- Au2Bi (space group Fd-3m), at 1.5 GPa: DFT-PBE a-axis lattice constant 8.044 Å, mass density 15.39 g/cm^3, mean NN distance 3.008 Å, minimum first-shell coordination distance d<sub>min</sub> of Bi 3.335 Å, maximum distance from Bi to its first-shell neighbors 3.483 Å, volumetric change -1.408 % [measured: Au2Bi (maldonite (Cu2Mg type), Fd-3m) at ambient pressure: a = 7.958 Å (298 K, X-ray diffraction); Au2Bi (maldonite, Fd-3m) at ambient pressure: density 15.46 g/cm³ (directly measured)]